1. BaCuTeO6 [P312], (11-20) surface, 5.1 Å film: SG4 work function Φ 6.77 eV
2. Co2Cu2Al [R-3m], (10-11) surface, 8.8 Å film: r2SCAN (remark: doubtful) work function Φ 4.24 eV
3. Mg6In2N [Fm-3m], (111) surface, 10.2 Å film: r²SCAN+D3(BJ)-ATM+SOC surface energy 0.78 J m⁻²
4. AlGa3Se4TeS [Pm]: PET-OMat-S+D3(BJ) (machine-learned potential) volume per atom 27.4 Å3/atom
5. Zn7S5Te2 [Cm], neutral Zn-on-Te antisite (site 1 of 2), 28-atom cell: r²SCAN-L theoretical maximum bandgap in the neighbourhood of the Fermi energy 0.523 eV, theoretical energy gap between occupied and unoccupied states 0.523 eV
6. orthorhombic In2Al3P3S3 [Pmm2, no. 25]: PET-MAD-S 1.6 (machine-learned potential) K0 49 GPa
7. tetragonal LaFeCN [P4/nmm, no. 129], manganese on the iron site, substituted fraction x = 1/8: HSE06 (remark: doubtful: the cells may be in different spin or electronic states, so their differences needn't come from the stated change) ΔE_sub -7.51 eV
8. tetragonal BaGaSbF (100) [P4/nmm, no. 129], 9.6-Å-thick slab: r2SCAN valence band maximum below the vacuum level 3.51 eV
9. tetragonal Ta4FeCo [I422, no. 97], neutral hydrogen interstitial, 24-atom supercell: HISS average DOS within approximately ±0.4 eV of the Fermi level 0.602 states/eV per atom
10. Nb4AsP3 [Pmm2], neutral Nb vacancy (site 6 of 6), 32-atom cell, from the pure elements: vdW-DF3-opt2 (remark: doubtful: it includes the strain energy of another functional's geometry) defect formation energy 4.51 eV
11. tetragonal Mn2ZrGe2 (100) [I4/mmm, no. 139], 7.5-Å-thick slab: HSE06 magnetic moment per atom 1.59 μB/atom
12. hexagonal Hf3RhAu2Al3 [P-62m, no. 189]: vdW-DF-cx average DOS within approximately ±0.2 eV of the Fermi level 0.500 states/eV per atom